r2SCAN predicts that Hf2Ni3Cu4 [C2/m] has a PDOS(EF) of hafnium 5d orbitals per eV per atom of Hf of 0.51, a PDOS(EF) of nickel 3d orbitals per eV per atom of Ni of 0.35 and a PDOS(EF) of copper 3d orbitals per eV per atom of Cu of 0.084. r2SCAN gives IrSn2 [Fm-3m] a PDOS(EF) of iridium 5d orbitals per eV per atom of Ir of 0.35, a PDOS(EF) of tin 5s orbitals per eV per atom of Sn of 0.064 and a PDOS(EF) of tin 5p orbitals per eV per atom of Sn of 0.32. r2SCAN predicts that SrPdZn [P6_3/mmc, no. 194] has a PDOS(EF) of strontium 4d orbitals per eV per atom of Sr of 0.43, a PDOS(EF) of palladium 4d orbitals per eV per atom of Pd of 0.12 and a PDOS(EF) of zinc 3d orbitals per eV per atom of Zn of 0.006. r²SCAN+rVV10 gives Sb2Se [C2/m, no. 12] a PDOS(EF) of antimony 5s orbitals per eV per atom of Sb of 0.053, a PDOS(EF) of antimony 5p orbitals per eV per atom of Sb of 0.32 and a PDOS(EF) of selenium 4p orbitals per eV per atom of Se of 0.14. r2SCAN predicts that SrY4S6 [Cmcm] has a PDOS(EF) of strontium 4d orbitals per eV per atom of Sr of 0.066, a PDOS(EF) of yttrium 4d orbitals per eV per atom of Y of 0.64 and a PDOS(EF) of sulfur 3p orbitals per eV per atom of S of 0.060. r2SCAN gives Co2IrPt3 [Cmmm, no. 65] a PDOS(EF) of cobalt 3d orbitals per eV per atom of Co of 0.73, a PDOS(EF) of iridium 5d orbitals per eV per atom of Ir of 1.39 and a PDOS(EF) of platinum 5d orbitals per eV per atom of Pt of 0.50. r2SCAN predicts that Zr4AgSi4 [C2/m] has a PDOS(EF) of zirconium 4d orbitals per eV per atom of Zr of 0.65, a PDOS(EF) of silver 4d orbitals per eV per atom of Ag of 0.087 and a PDOS(EF) of silicon 3p orbitals per eV per atom of Si of 0.099. r2SCAN gives Cu3CoS4 [P-43m, no. 215] a PDOS(EF) of copper 3d orbitals per eV per atom of Cu of 0.31, a PDOS(EF) of cobalt 3d orbitals per eV per atom of Co of 0.45 and a PDOS(EF) of sulfur 3p orbitals per eV per atom of S of 0.49. r2SCAN predicts that BaCo2AsP [I4mm] has a PDOS(EF) of barium 5d orbitals per eV per atom of Ba of 0.37, a PDOS(EF) of cobalt 3d orbitals per eV per atom of Co of 0.63, a PDOS(EF) of arsenic 4s orbitals per eV per atom of As of 0.024, a PDOS(EF) of arsenic 4p orbitals per eV per atom of As of 0.31 and a PDOS(EF) of phosphorus 3p orbitals per eV per atom of P of 0.31. r2SCAN predicts that ordered BaMg2.5Zn2.5 [Pmmm, no. 47] has a PDOS(EF) of barium 5d orbitals per eV per atom of Ba of 1.25 and a PDOS(EF) of zinc 3d orbitals per eV per atom of Zn of 0.006. r2SCAN gives TaPd12In3 [P4/mmm, no. 123] a PDOS(EF) of tantalum 5d orbitals per eV per atom of Ta of 0.26, a PDOS(EF) of palladium 4d orbitals per eV per atom of Pd of 0.29, a PDOS(EF) of indium 5s orbitals per eV per atom of In of 0.12 and a PDOS(EF) of indium 5p orbitals per eV per atom of In of 0.15. r2SCAN gives Cr5Rh6Ga [Immm, no. 71] a PDOS(EF) of chromium 3d orbitals per eV per atom of Cr of 0.79, a PDOS(EF) of rhodium 4d orbitals per eV per atom of Rh of 0.60, a PDOS(EF) of gallium 4s orbitals per eV per atom of Ga of 0.074 and a PDOS(EF) of gallium 4p orbitals per eV per atom of Ga of 0.29.